Simulation summary

Crystal, Functional, HR parameter S, Stark difference dipole [D], Triplet energy relative to the ground state [eV]
"C-doped hBN (dopants on B sites (-1,-2), (-2,-1) and N sites (-1,-2), (-1,-3)) at a lattice strain of (+1, +1)%", PBE, 2.30, 16.5, 1.40